When an O atom (neighbours Zn at 1.90 Å (which has 3 O), Ga at 1.94 Å (4 O), Zn at 1.98 Å (4 O), In at 2.48 Å (6 O)) in low-density a-InGaZnO4 model with ρ = 4.75 g·cm⁻³ (defect-free, quenched sample 2, 1 eV broadening, energy scale calibrated to ZnO's measured peak) is calculated with r2SCAN with a full core hole (remark: such values missed their lab check; a learned potential made the glass), the rising-edge energy at 0.25 Mb in the O K-edge absorption spectrum is 532.28 eV, the center of mass of the O K-edge XAS spectrum between 528 and 548 eV is 538.32 eV, the O K-edge XANES peak energy (peak 1 of 2) is 534.3 eV and the photon energy of O K-edge absorption peak 2 of 2 is 536.9 eV.